According to r2SCAN, La2Y3Ir2 (No. 12) has a (ρλ)_max (worst transport axis) of 24.2 ×10⁻¹⁶ Ω m² and a transport spin polarization of 0.0 %.
According to r2SCAN, Sr5Pd3 (No. 140) has a (ρλ)_max (worst transport axis) of 56.1 ×10⁻¹⁶ Ω m².
According to r2SCAN, Pd5Pt4 (I4/mmm) has a (ρλ)_max (worst transport axis) of 5.10 ×10⁻¹⁶ Ω m².
At the r2SCAN level, La3PdAg3 (No. 44) shows a (ρλ)_max (worst transport axis) of 21.6 ×10⁻¹⁶ Ω m².
According to r2SCAN, La4Ni2In5 (No. 10) has a (ρλ)_max (worst transport axis) of 26.4 ×10⁻¹⁶ Ω m².
At the r2SCAN level, LaFeSiN (No. 129) shows a (ρλ)_max (worst transport axis) of 36.9 ×10⁻¹⁶ Ω m² and a transport spin polarization of 65 %.
According to r2SCAN, CaY3Pd4 (P4/mmm) has a (ρλ)_max (worst transport axis) of 11.4 ×10⁻¹⁶ Ω m².
At the r2SCAN+rVV10 level, LaYAs (No. 139) shows a (ρλ)_max (worst transport axis) of 44.4 ×10⁻¹⁶ Ω m² and a transport spin polarization of 11 %.
At the r2SCAN level, Cu5In (No. 65) shows a (ρλ)_max (worst transport axis) of 7.86 ×10⁻¹⁶ Ω m².
At the r2SCAN level, CrV2Te4 (Cm) shows a (ρλ)_max (worst transport axis) of 142 ×10⁻¹⁶ Ω m² and a transport spin polarization of 72 %.
According to r2SCAN, FeCo3Ir4 (No. 139) has a (ρλ)_max (worst transport axis) of 8.79 ×10⁻¹⁶ Ω m² and a transport spin polarization of 6 %.
According to r2SCAN, La2Ir3PtSi4 (No. 115) has a (ρλ)_max (worst transport axis) of 51.8 ×10⁻¹⁶ Ω m².